Computed values

cubic KBa$_{3}$Sr$_{4}$Ir$_{4}$Ta$_{4}$O$_{24}$ (space group P$\bar{4}$3m, no. 215) by r2SCAN → magnetic moment per atom 0.0 μ_B/atom
tetragonal Cu$_{2}$ZnGeSe$_{4}$ (space group I$\bar{4}$, no. 82) by r²SCAN+rVV10 → magnetic moment per atom 0.0 μ_B/atom
hexagonal HoGaPO (space group P6$_{3}$/mmc, no. 194) by r2SCAN (remark: 4f moments left out) → magnetic moment per atom 0.0 μ_B/atom
cubic CuAsTe (space group P2$_{1}$3, no. 198) by r2SCAN → magnetic moment per atom 0.0 μ_B/atom
tetragonal La$_{5}$Ag$_{2}$Sb (space group I4/mcm, no. 140) by r²SCAN+rVV10 → magnetic moment per atom 0.2 μ_B/atom
Y2AsN (space group Pnma) by r2SCAN → magnetic moment per atom 0.0 μ_B/atom
orthorhombic ThSi (space group Cmcm, no. 63) by r2SCAN → magnetic moment per atom 0.0 μ_B/atom
Mg11GeTe8Se4 (space group P1) by HSEsol → magnetic moment per atom 0.0 μ_B/atom
orthorhombic MgFeTa$_{4}$O$_{12}$ (space group Cmmm, no. 65) by r2SCAN → magnetic moment per atom 0.0 μ_B/atom
Pd3Pt3SiSb2 (space group P-62m) by r2SCAN → magnetic moment per atom 0.0 μ_B/atom
monoclinic La$_{5}$O$_{2}$NS$_{4}$ (space group C2/m, no. 12) by r2SCAN → magnetic moment per atom 0.0 μ_B/atom
tetragonal Sr$_{2}$[B(OH)$_{4}$](PO$_{4}$) (space group I$\bar{4}$, no. 82) by r2SCAN → magnetic moment per atom 0.0 μ_B/atom
Zr3Ti3W4S20 (space group P3) by r²SCAN+rVV10 → magnetic moment per atom 0.0 μ_B/atom
VTc2As (space group Fm-3m) by r²SCAN+rVV10 → magnetic moment per atom 0.0 μ_B/atom
monoclinic Ga$_{7}$Se$_{10}$ (space group C2, no. 5) by r²SCAN+rVV10 → magnetic moment per atom 0.0 μ_B/atom
trigonal TlCu$_{5}$O$_{3}$ (space group P$\bar{3}$m1, no. 164) by r²SCAN+U+rVV10 → magnetic moment per atom 0.0 μ_B/atom
monoclinic HfTi$_{2}$O$_{6}$ (space group C2/c, no. 15) by HSE06 → magnetic moment per atom 0.0 μ_B/atom
rhombohedral Ta$_{2}$ReN (space group R$\bar{3}$m, no. 166) by r2SCAN → magnetic moment per atom 0.0 μ_B/atom
orthorhombic Mg$_{2}$AuInS$_{4}$ (space group Pmn2$_{1}$, no. 31) by r2SCAN → magnetic moment per atom 0.0 μ_B/atom
orthorhombic ordered W$_{0.5}$Mo$_{0.5}$O$_{3}$ (space group Pnma, no. 62) by HSE06 → magnetic moment per atom 0.0 μ_B/atom
orthorhombic Ag$_{9}$Au$_{17}$Te (space group Imm2, no. 44) by r2SCAN → magnetic moment per atom 0.0 μ_B/atom
Pd30Zn4As (space group C2/m) by r2SCAN (remark: the magnetic order is undecided) → magnetic moment per atom 0.1 μ_B/atom
rhombohedral YInS$_{2}$ (space group R$\bar{3}$m, no. 166) by r2SCAN → magnetic moment per atom 0.0 μ_B/atom
cubic Zn$_{3}$Be$_{12}$GeSe$_{16}$ (space group I$\bar{4}$3m, no. 217) by r²SCANh → magnetic moment per atom 0.0 μ_B/atom
tetragonal BeGa$_{2}$SiN$_{4}$ (space group I$\bar{4}$, no. 82) by PBEsol → magnetic moment per atom 0.0 μ_B/atom
orthorhombic Y$_{2}$NiSi$_{3}$ (space group Fmmm, no. 69) by r2SCAN → magnetic moment per atom 0.0 μ_B/atom
LaWSbO6 (space group P212121) by PBEsol → magnetic moment per atom 0.0 μ_B/atom
trigonal TiGe$_{2}$O$_{6}$ (space group P321, no. 150) by HSE06 → magnetic moment per atom 0.0 μ_B/atom
monoclinic Ba$_{8}$O(O$_{2}$)$_{7}$ (space group C2/m, no. 12) by r2SCAN → magnetic moment per atom 0.0 μ_B/atom
MgZn2Cl6 (space group P-31m) by r²SCAN+rVV10 → magnetic moment per atom 0.0 μ_B/atom
monoclinic Zn$_{2}$Ta$_{2}$O$_{7}$ (space group C2/c, no. 15) by r²SCANh → magnetic moment per atom 0.0 μ_B/atom
trigonal MgPd$_{2}$In$_{2}$ (space group P$\bar{3}$m1, no. 164) by r2SCAN → magnetic moment per atom 0.0 μ_B/atom